Simulation summary

1. B6As (10-11) on a MgO (100) substrate: r2SCAN+rVV10 with HSE06 band edges valence band step from the substrate to the film -0.624 eV, conduction band step from the substrate to the film -3.93 eV
2. MgSe2 (110) on a cubic HfO2 (110) substrate: r2SCAN+rVV10 with HSE06 band edges valence band step from the substrate to the film 2.09 eV, conduction band step from the substrate to the film -0.680 eV
3. Bi2Se3 (0001) on a Ba2ZnSb2 (110) substrate: r2SCAN+rVV10 with HSE06 band edges valence band step from the substrate to the film -1.38 eV, conduction band step from the substrate to the film -1.77 eV
4. K3As (10-10) on a Ta3N5 (110) substrate: r2SCAN+rVV10 with HSE06 band edges valence band step from the substrate to the film 1.54 eV, conduction band step from the substrate to the film 0.0321 eV
5. Cu2MgSiS4 (110) on a SnO2 (100) substrate: r2SCAN+rVV10 with HSE06 band edges valence band step from the substrate to the film 2.68 eV, conduction band step from the substrate to the film 2.94 eV
6. PbS (110) on a Ca2SiO4 (100) substrate: r2SCAN+rVV10 with HSE06 band edges valence band step from the substrate to the film 3.09 eV, conduction band step from the substrate to the film -2.39 eV
7. BaMg2As2 (0001) on a BaF2 (111) substrate: r2SCAN+rVV10 with HSE06 band edges valence band step from the substrate to the film 6.30 eV, conduction band step from the substrate to the film -0.964 eV
8. ThSe2 (100) on a BaSnO3 (100) substrate: r2SCAN+rVV10 with HSE06 band edges valence band step from the substrate to the film 2.21 eV, conduction band step from the substrate to the film 0.679 eV
9. Sb2Se3 (100) on an Ag2SeO4 (011) substrate: r2SCAN+rVV10 with HSE06 band edges valence band step from the substrate to the film 0.628 eV, conduction band step from the substrate to the film -0.0657 eV
10. Sr3As4 (110) on a BaZrO3 (100) substrate: r2SCAN+rVV10 with HSE06 band edges valence band step from the substrate to the film 2.94 eV, conduction band step from the substrate to the film -0.612 eV
11. SnO (001) on a BaI2 (100) substrate: r2SCAN+rVV10 with HSE06 band edges valence band step from the substrate to the film 2.46 eV, conduction band step from the substrate to the film -1.20 eV
12. TmNiSb (110) on a Rb2O (100) substrate: r2SCAN+rVV10 with HSE06 band edges (remark: 4f levels left out) valence band step from the substrate to the film 0.579 eV, conduction band step from the substrate to the film -1.78 eV
13. SrGa4O7 (001) on an Ag2O (110) substrate: r2SCAN+rVV10 with HSE06 band edges valence band step from the substrate to the film -1.84 eV, conduction band step from the substrate to the film 1.50 eV
14. cubic ZnS (110) on a PtO2 (010) substrate, fit 2: r2SCAN+rVV10 with HSE06 band edges valence band step from the substrate to the film -0.463 eV, conduction band step from the substrate to the film 0.828 eV
15. Li3N (10-10) on a Li2S (110) substrate, fit 2: r2SCAN+rVV10 with HSE06 band edges valence band step from the substrate to the film 2.08 eV, conduction band step from the substrate to the film -0.242 eV
16. P63/mmc TlInS2(10-10) on I-42m Cu2WS4(001): r2SCAN+rVV10 with HSE06 band edges valence band step from the substrate to the film 1.44 eV, conduction band step from the substrate to the film -0.0741 eV
17. Sr2NI (0001) on a Be2C (111) substrate: r2SCAN+rVV10 with HSE06 band edges valence band step from the substrate to the film -1.92 eV, conduction band step from the substrate to the film -1.03 eV
18. AlN (11-20) on a KDyS2 (10-14) substrate: r2SCAN+rVV10 with HSE06 band edges (remark: 4f levels left out) valence band step from the substrate to the film -0.559 eV, conduction band step from the substrate to the film 1.92 eV
19. Ba2NF (0001) on a Nd2O3 (01-11) substrate, fit 2: r2SCAN+rVV10 with HSE06 band edges (remark: 4f levels left out) valence band step from the substrate to the film 2.47 eV, conduction band step from the substrate to the film -0.968 eV
20. F-43m CuCl(110) on P4/nmm AgLaOS(001): r2SCAN+rVV10 with HSE06 band edges valence band step from the substrate to the film -0.635 eV, conduction band step from the substrate to the film -0.665 eV
21. Cu3TaTe4 (100) on a Sr2Ta2O7 (010) substrate: r2SCAN+rVV10 with HSE06 band edges valence band step from the substrate to the film 2.58 eV, conduction band step from the substrate to the film -0.142 eV
22. Sr2NBr (10-14) on an InP (110) substrate: r2SCAN+rVV10 with HSE06 band edges valence band step from the substrate to the film -0.227 eV, conduction band step from the substrate to the film 1.27 eV
23. RuSe2 (100) on a BaSnO3 (100) substrate: r2SCAN+rVV10 with HSE06 band edges valence band step from the substrate to the film 0.238 eV, conduction band step from the substrate to the film -1.12 eV
24. Ag2BaGeS4 (100) on a BeTe (111)B substrate: r2SCAN+rVV10 with HSE06 band edges valence band step from the substrate to the film -0.614 eV, conduction band step from the substrate to the film -1.37 eV